Ca4P2O (I4/mmm, No. 139) was studied in GGA-PBEsol, where its reciprocal of the direction-averaged inverse hole effective mass equals 0.507 m_e.
Within GGA-PBEsol, ScYInGaN4 (R3m, No. 160) ((1+1) SL) is found to have a reciprocal of the direction-averaged inverse hole effective mass of 0.601 m_e.
ordered Ga0.75Al0.25P0.5Sb0.25As0.25 (Cm, No. 8) ((1+1) SL) was studied in GGA-PBE, where its reciprocal of the direction-averaged inverse hole effective mass equals 0.154 m_e.
ZnGeAsP (I2_12_12_1, No. 24) ((1+1) SL) was studied in GGA-PBEsol, where its reciprocal of the direction-averaged inverse hole effective mass equals 0.121 m_e.
ordered Cd0.25Hg0.25Zn0.5S0.5Se0.5 (P3m1, No. 156) ((1+1) SL) was studied in GGA-PBEsol, where its reciprocal of the direction-averaged inverse hole effective mass equals 0.199 m_e, its arithmetic mean of the Voigt and Reuss shear moduli equals 21.03 GPa, its Hill-averaged Young's modulus equals 56.70 GPa, its stiffness matrix element C11 equals 89.49 GPa, its stiffness matrix element C12 equals 49.46 GPa and its stiffness matrix element C13 equals 42.43 GPa.
Within GGA-PBE, half-Heusler TiNiGe is found to have a reciprocal of the direction-averaged inverse hole effective mass of 0.891 m_e and a highest Gamma-point phonon wavenumber of the calculated cell of 263.9 1/cm.
Mg6SSe5 (Cm) was studied in GGA-PBE (remark: doubtful), where its reciprocal of the direction-averaged inverse hole effective mass equals 0.551 m_e.
Within PW91, ordered YTa0.5Nb0.5O4 (P1, No. 1) ((2+2) SL) is found to have a reciprocal of the direction-averaged inverse hole effective mass of 1.918 m_e.
Within GGA-PBE, Al3Ga3P2As4 (Pmn2_1, No. 31) ((2+2) SL) is found to have a reciprocal of the direction-averaged inverse hole effective mass of 0.188 m_e.
Within LDA (VWN), lead chloride (P4_2/mnm, No. 136) is found to have a reciprocal of the direction-averaged inverse hole effective mass of 1.339 m_e.
ordered Hf0.5Zr0.5Cl4 (P-1, No. 2) ((2+2) SL) was studied in r2SCAN+D3(BJ) (remark: doubtful), where its reciprocal of the direction-averaged inverse hole effective mass equals 1.889 m_e.
ordered In0.5Al0.5As (R3m, No. 160) was studied in GGA-PBE, where its reciprocal of the direction-averaged inverse hole effective mass equals 0.082 m_e.
Al2AsPS4Se4 (P2, No. 3) ((1+1) SL) was studied in LDA, where its reciprocal of the direction-averaged inverse hole effective mass equals 0.844 m_e.
Within GGA-PBEsol, AlGaO3 (Cm) (2 + 2 superlattice) (remark: doubtful) is found to have a reciprocal of the direction-averaged inverse hole effective mass of 4.633 m_e.
Ge2SnSiO8 (P1) (1 + 1 superlattice) was studied in MS2, where its reciprocal of the direction-averaged inverse hole effective mass equals 3.402 m_e.
Within GGA-PBE, cubic perovskite MgAgF3 (Pm-3m, No. 221) (remark: doubtful) is found to have a reciprocal of the direction-averaged inverse hole effective mass of 2.574 m_e.
ordered In0.5Ga0.5S (Pmn2_1, No. 31) was studied in r²SCAN, where its reciprocal of the direction-averaged inverse hole effective mass equals 0.497 m_e.
CaC2-type barium peroxide was studied in PW91, where its reciprocal of the direction-averaged inverse hole effective mass equals 2.875 m_e.
Within RPBE+D3(BJ), ordered AlSb0.5As0.5 (P-4m2, No. 115) ((1+1) SL) is found to have a reciprocal of the direction-averaged inverse hole effective mass of 0.186 m_e.
3R-MoSSe (R3m) was studied in LDA, where its reciprocal of the direction-averaged inverse hole effective mass equals 0.786 m_e, its arithmetic mean of the Voigt and Reuss shear moduli equals 41.98 GPa, its Hill-averaged Young's modulus equals 102.7 GPa, its stiffness matrix element C11 equals 222.2 GPa, its stiffness matrix element C12 equals 56.13 GPa and its stiffness matrix element C13 equals 19.83 GPa.
Within MS2, SrBaHfSnO6 (P4mm, No. 99) ((1+1) SL) is found to have a reciprocal of the direction-averaged inverse hole effective mass of 1.401 m_e.
Within mBJ, Al2LaSbO6 (P4/mmm) (2 + 2 superlattice) is found to have a reciprocal of the direction-averaged inverse hole effective mass of 0.917 m_e.
ordered In0.25Al0.75As0.5P0.5 (Pmm2, No. 25) ((2+2) SL) was studied in GGA-PBEsol, where its reciprocal of the direction-averaged inverse hole effective mass equals 0.242 m_e.
ordered Cd0.25Hg0.25Zn0.5S (P3m1, No. 156) ((1+1) SL) was studied in LDA (VWN), where its reciprocal of the direction-averaged inverse hole effective mass equals 0.284 m_e.